According to DFT (r2SCAN), Ge incorporated on the Si sublattice (Ge(Si)) in barium aluminum silicide Ba3Al2Si2 [Immm, #71] (with 25% germanium) has a N(E) within ~0.4 eV of E_F of 0.419 states/eV per atom.
At the DFT-PBE level, Ge incorporated on the Sn sublattice (Ge(Sn)) (site 1 of 2) in Ag-Cu-Sn compound Ag5CuSn2 [Pmm2, #25] (with 25% germanium) (remark: doubtful) shows a N(E) within ~0.4 eV of E_F of 0.263 states/eV per atom.
At the GFN1-xTB (tight binding) level, MoSi3C4 [P3m1, #156] shows a N(E) within ~0.4 eV of E_F of 0.381 states/eV per atom.
According to DFT-PBEsol, Ti substituting for Lu in rock-salt LuS [Fm-3m] (1 in 16) has a N(E) within ~0.4 eV of E_F of 0.424 states/eV per atom and a spin polarization near the Fermi level of 2.77 %.
At the DFT-PBEsol level, Sn substituting for Al in B2 CoAl [Pm-3m] (1 in 16) (remark: doubtful) shows a N(E) within ~0.4 eV of E_F of 0.498 states/eV per atom.
According to DFT-PBE, the gallium aluminum hydride GaAl2H9 [P-3m1, #164] has a N(E) within ~0.4 eV of E_F of 0.041 states/eV per atom.
According to DFT-PBE, the neutral Au vacancy (V(Au)) (site 3 of 3) in Ag-Cu-Au-Sn compound AgCuAu3Sn3 [Pm, #6] (32-atom host supercell) has a N(E) within ~0.4 eV of E_F of 0.441 states/eV per atom.
At the DFT-PBE level, HfZrNb2W2 [Pmma] (remark: doubtful) shows a N(E) within ~0.4 eV of E_F of 0.863 states/eV per atom.
At the DFT (r2SCAN) level, Br incorporated on the Se sublattice (Br(Se)) (site 2 of 3) in PtSeTe [Cm, #8] (1 of 9 replaced) shows a N(E) within ~0.4 eV of E_F of 0.358 states/eV per atom.
According to DFT-PBEsol, the neutral In vacancy (V(In)) (11-fold site) in Ni-In compound Ni2In3 [P-3m1, #164] (30-atom host supercell) has a N(E) within ~0.4 eV of E_F of 0.419 states/eV per atom.
According to LAK, Zr incorporated on the Ti sublattice (Zr(Ti)) in O3-NaTiO2 [R-3m, #166] (1 of 7 replaced) has a N(E) within ~0.4 eV of E_F of 0.173 states/eV per atom.
According to DFT-PBEsol, the neodymium rhodium silicide NdRh2Si2 [I4/mmm, #139] has a N(E) within ~0.4 eV of E_F of 0.461 states/eV per atom.
According to DFT-PBEsol, S incorporated on the N sublattice (S(N)) (next to 2 Nb and 4 Ta) in Nb2TaCN2 [I4mm, #107] (1 of 10 replaced) has a N(E) within ~0.4 eV of E_F of 0.388 states/eV per atom.
According to rVV10, a neutral Mn vacancy (site 2 of 2) in MnSb2Se4 [P-1] (28-atom cell) (remark: not the ground state) has a N(E) within ~0.4 eV of E_F of 0.240 states/eV per atom, a total magnetization of the cell of 13 μB and a largest atomic spin magnetic moment of 3.988 μB.
At the DFT-PBEsol level, Co incorporated on the Pt sublattice (Co(Pt)) (next to 6 Cu and 6 Pt) in Pt-Cu-Al compound Pt5Cu3Al2 [C2/m, #12] (1 of 15 replaced) shows a N(E) within ~0.4 eV of E_F of 0.541 states/eV per atom, a spin polarization near the Fermi level of -10.74 %, a total magnetization of the cell of 1.883 μB and a largest atomic spin magnetic moment of 1.589 μB.
At the PW91 level, the titanium vanadium silicide TiVSi4 [F222, #22] shows a N(E) within ~0.4 eV of E_F of 0.355 states/eV per atom.
According to AM05, Hf4CN3 [Pm-3m, #221] has a N(E) within ~0.4 eV of E_F of 0.279 states/eV per atom.
According to DFT-PBEsol, As incorporated on the Si sublattice (As(Si)) (site 9 of 9) in CSi3 [Pm, #6] (1 of 18 replaced) has a N(E) within ~0.4 eV of E_F of 0.174 states/eV per atom.
At the DFT (r2SCAN) level, Ta substituting for Hf (site 1 of 2) in Hf4WC5 [R-3m] (1 in 12) shows a N(E) within ~0.4 eV of E_F of 0.168 states/eV per atom.
According to LAK, Sn incorporated on the Ti sublattice (Sn(Ti)) in HfTiSe2Te2 [P3m1, #156] (1 of 4 replaced) has a N(E) within ~0.4 eV of E_F of 0.216 states/eV per atom.
According to DFT-PBEsol, a neutral Hf interstitial in HfZrCN [R3m] (28-atom cell) has a N(E) within ~0.4 eV of E_F of 0.270 states/eV per atom.
According to DFT-PBE, the platinum palladium telluride PtPdTe4 [P2/m, #10] has a N(E) within ~0.4 eV of E_F of 0.422 states/eV per atom.
According to DFT (r2SCAN), Ga incorporated on the Si sublattice (Ga(Si)) (site 3 of 4) in hafnium titanium silicide HfTiSi4 [Amm2, #38] (with 25% gallium) has a N(E) within ~0.4 eV of E_F of 0.278 states/eV per atom.
According to PBE+D3(BJ), Si2CGe [P3m1, #156] has a N(E) within ~0.4 eV of E_F of 0.168 states/eV per atom.